[harmonic free energies on r2SCAN+rVV10//rev-vdW-DF2] an adlayer of atomic F on Si/Ti-terminated C54-TiSi2(131) (axes a < b < c), 1.11 nm² cell (remark: not checked against measurements; rough, and ignores reactions; a lower bound, as no denser layer was counted): equilibrium coverage (200 °C, under 10 Pa of F2) = 18.1 per nm², equilibrium coverage (300 °C, under 10 Pa of F2) = 18.1 per nm², equilibrium coverage (400 °C, under 10 Pa of F2) = 18.1 per nm²
[harmonic free energies on rev-vdW-DF2] layer of Cl atoms adsorbed on Sc/Si-terminated ScSi(010) (lattice constants c < a < b), in-plane cell area 1.16 nm² (remark: not checked against measurements; rough, and ignores reactions; a lower bound, as no denser layer was counted): equilibrium coverage (200 °C, under 10 Pa of Cl2) = 10.3 per nm², equilibrium coverage (300 °C, under 10 Pa of Cl2) = 10.3 per nm², equilibrium coverage (400 °C, under 10 Pa of Cl2) = 10.3 per nm²
[harmonic free energies on r2SCAN+rVV10//rev-vdW-DF2] layer of I adatoms on the (111) surface of Pt, in-plane cell area 1.29 nm² (remark: rough, and ignores reactions): equilibrium coverage (300 °C, under 10 Pa of I2) = 6.2 per nm², equilibrium coverage (400 °C, under 10 Pa of I2) = 6.2 per nm²
[harmonic free energies on r2SCAN+rVV10//rev-vdW-DF2] layer of H adatoms on the (111) surface of Cu, in-plane cell area 0.9 nm² (remark: rough, and ignores reactions): equilibrium coverage (200 °C, under 10 Pa of H2) = 0.0 per nm², equilibrium coverage (300 °C, under 10 Pa of H2) = 0.0 per nm², equilibrium coverage (400 °C, under 10 Pa of H2) = 0.0 per nm²